Calculated properties

Formula; Space group; Functional; Result
CeZnAsN; R-3m; r2SCAN meta-GGA; "m* of holes parallel to the (001) plane 0.67 m₀; mh* along c 6.8 m₀"
K4I2O9; P63/mmc; r2SCAN meta-GGA; m* of holes parallel to the (001) plane 4.8 m₀
GaRhF6; C2/m; r2SCAN+rVV10; "m*h (2° off [10−1]) 3.8 m₀; m*h (2° off [101]) 8.0 m₀"
Cs4H2IBr; P2/m; r2SCAN+rVV10; "hole effective mass along [010] 8.0 m₀; mh at 18° to [001] 16 m₀; m* of holes at 18° from the normal to (100) 24 m₀"